Simulation summary

Mo vacancy on Mo/Si-terminated A15 Mo3Si(211), unreconstructed, termination with the lowest surface energy | r2SCAN (remark: not checked against measurements; this ideal face wouldn't be stable in equilibrium) | Vineyard attempt frequency (across [01-1]) 53 THz | magnitude of the saddle's imaginary frequency (across [01-1]) 1.7 THz
Al-site vacancy at the Al-terminated surface of the CsCl-type RuAl(111) slab, unreconstructed, termination with the lowest surface energy | r2SCAN (remark: not checked against measurements; this ideal face wouldn't be stable in equilibrium; uses lower magnetic states in which it wasn't relaxed) | Vineyard attempt frequency 6.8 THz | magnitude of the saddle's imaginary frequency 2.1 THz
Si vacancy on the Si/Ta-terminated (11-20) surface of C40 TaSi2, unreconstructed, termination with the lowest surface energy | r2SCAN (remark: not checked against measurements; its lowest form is Si vacancy plus Si on Ta's site plus Ta on Si's site; this ideal face wouldn't be stable in equilibrium) | Vineyard attempt frequency (across [001]) 6.1 THz | magnitude of the saddle's imaginary frequency (across [001]) 4.3 THz
Si adatom on Ni/Si-terminated fluorite NiSi2(331), unreconstructed, termination with the lowest surface energy | r2SCAN (remark: not checked against measurements; this ideal face wouldn't be stable in equilibrium) | Vineyard attempt frequency (across [-110]) 15 THz | magnitude of the saddle's imaginary frequency (across [-110]) 3.2 THz
Rh adatom on a MnP-type RhSi(010) surface terminated by both Rh and Si atoms, unreconstructed | r2SCAN (remark: not checked against measurements; a lower path may exist) | Vineyard attempt frequency (across [100]) 59 THz | magnitude of the saddle's imaginary frequency (across [100]) 2.8 THz
Al adatom on Al3Li(111) (L12 structure, Al/Li-terminated), surface reconstructed within the as-cleaved cell, lowest-energy structure found | r2SCAN (remark: not checked against measurements; its lowest form is Al on Li's site plus Li adatom; this form of the face wouldn't be stable in equilibrium) | Vineyard attempt frequency (across [10-1]) 14 THz | magnitude of the saddle's imaginary frequency (across [10-1]) 2.6 THz
Y adatom on the CrB-type YSi(010) surface with Y termination, unreconstructed, termination with the lowest surface energy | r2SCAN (remark: not checked against measurements; uses lower magnetic states in which it wasn't relaxed; this ideal face wouldn't be stable in equilibrium) | Vineyard attempt frequency (along [001]) 4.2 THz | magnitude of the saddle's imaginary frequency (along [001]) 0.9 THz
Si adatom on the Si/Zr-terminated (001) surface of C49 ZrSi2, unreconstructed | r2SCAN (remark: not checked against measurements; uses lower magnetic states in which it wasn't relaxed; this ideal face wouldn't be stable in equilibrium) | Vineyard attempt frequency (along [100]) 11 THz | magnitude of the saddle's imaginary frequency (along [100]) 2.4 THz
the Sc adatom on Al/Sc-terminated L12 Al3Sc(211), ideal cut, lowest-energy termination | r2SCAN (remark: not checked against measurements; uses lower magnetic states in which it wasn't relaxed) | Vineyard attempt frequency (along [01-1]) 6.9 THz | magnitude of the saddle's imaginary frequency (along [01-1]) 0.8 THz
Os(ads) on the CsCl-type OsAl(111) surface (Al termination), unreconstructed, termination with the lowest surface energy | r2SCAN (remark: not checked against measurements; uses lower magnetic states in which it wasn't relaxed; this ideal face wouldn't be stable in equilibrium) | Vineyard attempt frequency 9.8 THz | magnitude of the saddle's imaginary frequency 2.0 THz
adsorbed atomic Zr on Al/Zr-terminated Zr3Al(100) (L1_2 structure), surface reconstructed within the as-cleaved cell, lowest-energy structure found | r2SCAN (remark: not checked against measurements; its lowest form is Zr on Al's site plus Al adatom; may include the magnetism of the slab's underside; uses lower magnetic states in which it wasn't relaxed) | Vineyard attempt frequency 7.5 THz | magnitude of the saddle's imaginary frequency 1.9 THz
silicon monovacancy on the mixed silicon–zirconium termination of CrB-type ZrSi(111), unreconstructed, termination with the lowest surface energy | r2SCAN (remark: not checked against measurements; uses lower magnetic states in which it wasn't relaxed) | Vineyard attempt frequency (across [1-10]) 120 THz | magnitude of the saddle's imaginary frequency (across [1-10]) 3.1 THz
adsorbed Cu atom on the Al termination of C2/m CuAl(110), ideal truncation of the bulk, most favorable termination, lattice angle β = 125° | r2SCAN (remark: not checked against measurements; its lowest form is Cu on Al's site plus Al adatom; this ideal face wouldn't be stable in equilibrium) | Vineyard attempt frequency (along [1-10]) 25 THz | magnitude of the saddle's imaginary frequency (along [1-10]) 2.0 THz
Si adatom on the ThSi2-type LaSi2(112) surface with Si termination, unreconstructed, termination with the lowest surface energy | r2SCAN (remark: not checked against measurements; this ideal face wouldn't be stable in equilibrium) | Vineyard attempt frequency (across [-110]) 18 THz | magnitude of the saddle's imaginary frequency (across [-110]) 3.0 THz
the Hf adatom on Si-terminated C49 HfSi2(021), ideal cut | r2SCAN (remark: not checked against measurements; a lower path may exist; uses lower magnetic states in which it wasn't relaxed; another, rearranged cut of this plane is lower; this ideal face wouldn't be stable in equilibrium) | Vineyard attempt frequency (along [100]) 12 THz | magnitude of the saddle's imaginary frequency (along [100]) 1.8 THz
Ni adatom on Ni-terminated δ-Ni2Si(100), unreconstructed, termination with the lowest surface energy | r2SCAN (remark: not checked against measurements; a lower path may exist) | Vineyard attempt frequency (across [010]) 15 THz | magnitude of the saddle's imaginary frequency (across [010]) 3.1 THz
Ta adatom on Al/Ta-terminated D022 Al3Ta(112), unreconstructed | r2SCAN (remark: not checked against measurements; its lowest form is Ta on Al's site plus Al adatom; a lower path may exist; uses lower magnetic states in which it wasn't relaxed) | Vineyard attempt frequency (across [11-1]) 0.48 THz | magnitude of the saddle's imaginary frequency (across [11-1]) 1.2 THz
the Al adatom on Al-terminated D022 Al3V(101), ideal cut, lowest-energy termination | r2SCAN (remark: not checked against measurements; uses lower magnetic states in which it wasn't relaxed; this ideal face wouldn't be stable in equilibrium) | Vineyard attempt frequency (along [010]) 20 THz | magnitude of the saddle's imaginary frequency (along [010]) 2.4 THz
adatom of silicon on the C40 NbSi2(11-20) surface terminated by both niobium and silicon, unreconstructed, termination with the lowest surface energy | r2SCAN (remark: not checked against measurements; this ideal face wouldn't be stable in equilibrium) | Vineyard attempt frequency (along [001]) 44 THz | magnitude of the saddle's imaginary frequency (along [001]) 2.3 THz